According to r2SCAN+rVV10, orthorhombic Tm$_{5}$Sb$_{2}$ (Cmcm, No. 63) (remark: 4f moments left out; the magnetic order is undecided) has a largest atomic moment of 0.16 μB, a magnetisation of 0.01 T, a size of the spin polarisation at Fermi level of 6 % and a lead of parallel spins over the best other order of 0.0 meV per magnetic atom.